First-principles data

At the DFT-r2SCAN level, an O atom (bonded to 2 Ga and 1 Zn; 3.55 Å from the defect) at an O vacancy holding one H (charge +1; as H on metal; the missing O was bonded to 1 Ga and 2 Zn; nearest metals Zn at 1.9 Å, Zn at 2.1 Å, Ga at 2.1 Å, Zn at 2.8 Å and In at 3.3 Å) in non-crystalline InGaZnO₄ (remark: not checked against measurements; a learned potential made the glass; includes a lasting rearrangement of the glass; without the cell's charged background, about 0.2 eV higher per unit of positive charge; with the core hole its sign may differ) shows a ΔEB(O 1s, initial state) with respect to the pristine-film O average of 0.08 eV and an O 1s binding energy shift in the initial-state approximation, relative to the same atom without the defect of 0.06 eV.